{"compound": "NiCuTl2Cl6", "space_group": "I4/mmm, tetragonal", "method": "r2SCAN+U", "modulus of the Cu atomic spin moment with SO coupling [μ_B]": 0.50, "modulus of the Ni atomic spin moment with SO coupling [μ_B]": 1.60}
{"compound": "Li3Sr3Ni4N4", "space_group": "Immm", "method": "r2SCAN meta-GGA", "elastic stiffness C11 [GPa]": 104, "elastic stiffness C12 [GPa]": 31.8, "elastic stiffness C13 [GPa]": 27.5, "elastic stiffness C22 [GPa]": 390, "elastic stiffness C23 [GPa]": 26.7, "elastic stiffness C33 [GPa]": 113}
{"compound": "Y4SiAsTe2", "space_group": "P2/m, monoclinic", "method": "r2SCAN+rVV10", "mean net atomic charge of Y from Bader analysis [e]": 1.74, "mean net atomic charge of Si from Bader analysis [e]": -2.17, "mean net atomic charge of As from Bader analysis [e]": -1.94, "mean net atomic charge of Te from Bader analysis [e]": -1.42}
{"compound": "Ga2InKI4", "space_group": "P2/m, monoclinic", "method": "r2SCAN+rVV10", "E_f [eV atom⁻¹]": -0.7}
{"compound": "AlZnAg", "space_group": "P3m1, trigonal", "method": "r2SCAN meta-GGA", "electric field gradient V_zz at Ag [×10²¹ V/m²]": -0.47, "EFG asymmetry parameter η at the Ag site": 0.00, "electric field gradient V_zz at Zn [×10²¹ V/m²]": -3.60, "EFG asymmetry parameter η at the Zn site": 0.00, "Zn NQCC (absolute value) [MHz]": 10.6, "highest zero-field quadrupole resonance frequency of the Zn nuclei [MHz]": 3.18}
{"compound": "Ga4Rh4Ba3", "space_group": "I-43m, cubic", "method": "r2SCAN meta-GGA", "K_0 [GPa]": 81}
{"compound": "CuBaAs", "space_group": "P-6m2, hexagonal", "method": "r2SCAN+rVV10 shifted to the HSE06 gap", "n_⊥c (λ = 589 nm)": 5.53, "RI at 589 nm (along c)": 4.39}
{"compound": "Ti2La6O5S8", "space_group": "P2_1/m, monoclinic", "method": "r2SCAN meta-GGA", "average Bader volume of La [Å³]": 19.9, "average Bader volume of Ti [Å³]": 7.5, "average Bader volume of O [Å³]": 13.2, "average Bader volume of S [Å³]": 27.3}